DFT results

| formula | space group | case | theory | OH adsorption energy (HSE06) [eV] |
|---|---|---|---|---|
| GaAlO3 | P2/c | (10-1) surface, slab: large | the study of adsorption in HSE06 (starting from r2SCAN's structures) | 1.48 |